Simulation summary

- amorphous InGaZnO_x (In/Ga/Zn molar ratio 2/3/1), Zn atom (bonded to 4 O; 3.45 Å from the defect) at an O vacancy (charge +2; the missing O was bonded to 2 Ga and 1 Zn; nearest metals Zn at 1.6 Å, Ga at 2.4 Å, Ga at 2.7 Å, Zn at 3.5 Å and Ga at 3.5 Å): r2SCAN (remark: such values missed their lab check; a learned potential made the glass; the sign means little, as η is near 1) ⁶⁷Zn NMR quadrupolar coupling parameter C_Q 22.3 MHz, electric-field-gradient (EFG) asymmetry η 0.90
- polar Pca2₁ HfO2 containing Sr on 3.12% of cation sites together with compensating O-site vacancies on 1.56% of O sites, (001) film at -2% biaxial strain, one quasi-random Hf31SrO63 cell: LDA (remark: not checked against measurements) average low-frequency dielectric constant at constant strain 20.0, κ along the surface normal of the film (static, fixed strain) 21.1, mean optical dielectric constant 5.12, ε_aa(0) at fixed strain, a being the long axis 17.9, static dielectric tensor component ε_22 at constant strain 20.9, static dielectric constant along the polar c axis at fixed strain 21.1
- amorphous InGaZnO_x (In/Ga/Zn molar ratio 10/1/1), O atom (neighbours Ga at 1.91 Å (which has 3 O), Zn at 2.00 Å (5 O), In at 2.17 Å (5 O), In at 2.33 Å (5 O); 3.26 Å from the defect) at an O vacancy (charge +1; the missing O was bonded to 2 In and 1 Ga; nearest metals Ga at 2.0 Å, In at 2.3 Å, In at 2.7 Å, Zn at 3.6 Å and Ga at 3.8 Å): r2SCAN (remark: not checked against measurements; a learned potential made the glass; this form is never the stable one in HSE06) one-third of the trace of the ¹⁷O hyperfine tensor -47.3 MHz, principal ¹⁷O hyperfine coupling constant of smallest magnitude -41.4 MHz, ¹⁷O hyperfine principal value (intermediate in magnitude) -41.6 MHz, ¹⁷O hyperfine tensor eigenvalue of greatest magnitude -58.9 MHz
- single Mo_ad on TiN(111) + 1 ML F (adlayer at the next N lattice positions), unreacted with the surface: RPBE (remark: the same calculation in r2SCAN+rVV10 missed its lab check; rests on an intact structure that is metastable against reacting with the surface; an idealized termination) energy released on adsorbing a free atom from vacuum (positive if exothermic) 0.01 eV
- amorphous InGaZnO_x (In/Ga/Zn molar ratio 2/1/2), O atom (of a hydroxyl; neighbours In at 2.16 Å (which has 6 O), In at 2.31 Å (6 O); H at 0.969 Å; 0.97 Å from the defect) at interstitial H (charge +1; as a hydroxyl; nearest metals In at 2.6 Å, In at 2.7 Å, Zn at 2.7 Å, Zn at 2.8 Å and Zn at 3.0 Å): r2SCAN ΔSCF (remark: a learned potential made the glass; without the cell's charged background, about 0.2 eV higher per unit of positive charge) O 1s BE shift vs. mean O BE of the defect-free film 1.28 eV
- monolayer MoS2, after replacing 1.4 S per nm² by Cl, 1.40 nm² cell: r2SCAN+rVV10 (remark: from a provisional projection) baseline mean ICOHP per surviving Mo–S back bond, prior to modification, surface Mo that goes on to bond 1 added Cl -3.46 eV, final-state average ICOHP of the unbroken back bonds to S of surface Mo atoms having 1 added Cl neighbours -3.48 eV
- orthorhombic In2Ir [Fddd, #70], r2SCAN structure, axes a < b < c: HSE06 + Boltzmann transport with a constant relaxation time (remark: the same calculation in r2SCAN missed its lab check on Hall coefficients for a constant mean free path) weak-field ordinary Hall coefficient at 295 K with the magnetic field along the a axis -1.44 ×10⁻¹⁰ m³/C, ordinary R_H at 295 K (H ∥ b, low-field limit, negative if electron-like) 3.17 ×10⁻¹⁰ m³/C, ordinary Hall resistivity per unit field ρ_H/B at 295 K for weak B along c (negative for electron-like conduction) 1.73 ×10⁻¹⁰ m³/C, low-field ordinary Hall constant at 295 K, averaged over field directions (positive if hole-like) 1.15 ×10⁻¹⁰ m³/C
- gaseous Ga(allyl)Me, name: (allyl)(methyl)gallium: PBE0-D3(BJ)//ωB97X-D3(BJ) (remark: not checked against measurements) vertical ionisation energy (VIE) 6.86 eV, first adiabatic ionization energy 5.93 eV, vertical electron affinity (VEA) 0.80 eV, EA (adiabatic) 1.23 eV, vertical detachment energy (VDE) of the anion 1.52 eV
- atomic F adsorbed on bare θ-TaN(0001), ending in Ta, coverage 1.12 per nm²: RPBE (remark: the surface is metastable, as it has a lower form) min. d(F–Ta), adsorbate F to surface Ta 2.23 Å
- monoclinic ZrO2, O vacancy defect (v_O), on the O site with 3 Zr neighbours at a mean 2.09 Å, net spin 0 μB at charge +2 and 1 μB at charge +1: DD-r2SCAN (remark: the host also self-traps holes; such barriers missed their lab check, and real ones can be far lower) classical hole-capture energy barrier from the crossing of the configuration-coordinate curves, initial charge +1 2.00 eV, Marcus activation energy for hole capture by the defect in charge state +1 1.73 eV
- zinc on the boron site in freestanding monolayer h-BN: HSE06 stable defect charge q (E_F = midgap) -1 e, upper limit of the stable charge-state range 0.00 e, lower end of the range of stable charges -1 e
- F at the Σ5 (310)[001] symmetric tilt grain boundary in bcc W, one solute atom per 0.79 nm²: PBEsol (remark: only its sign in r2SCAN was checked against measurements) Rice-Wang embrittlement energy per solute atom, signed negative for embrittlers and positive for cohesion enhancers, solute at its lowest-energy site on either fracture surface -4.15 eV